Formula	Space group	Method	a-axis length [Å]	Unit-cell parameter b [Å]	Lattice parameter c [Å]	Density [g/cm^3]	Mean nearest-neighbor separation [Å]	β (conventional cell) [°]
HfWTi2Si4	Pm	DFT-PBEsol	4.999	3.707	6.446	7.931	2.487	91.20